Be₆CH₄Cl₁₂ in #217; r2SCAN+D3; volume 19.7 Å³/atom
CuGa₄As₃S₂ in #119; a calculation of effective masses (r2SCAN on HSE06's structure, without spin-orbit coupling); mean hole mass 0.86 mₑ; density-of-states mass of the electrons 0.08 mₑ; electron mass in the lightest direction 0.09 mₑ; electron mass in the heaviest direction 0.11 mₑ; electrons' distance to the next band at their edge 1.25 eV; density-of-states mass of the holes 1.72 mₑ
PbFCl-type LaSF; DFT (r2SCAN); density 5.50 g/cm³; energy above competing phases -43 meV/atom; cohesive energy 6.05 eV/atom; vs experimental value: density 5.581 g/cm³ (tetragonal PbFCl type, X-ray density)
Pb₂B₂O₅ in #2; hybrid DFT (HSE06); calculated band gap 3.89 eV
NaN₃ in #8; DFT (r2SCAN); net magnetic moment 0.00 μB/atom
YSeI in #59; HSE06+D3; volume 32.9 Å³/atom
AlGeTe₃ in #12; hybrid DFT (HSE06); calculated least direct gap 1.86 eV
Sr₄Ga₃Al₃O₁₃ in #218; DFT (r2SCAN); density 3.66 g/cm³; energy above competing phases 60 meV/atom; cohesive energy 5.61 eV/atom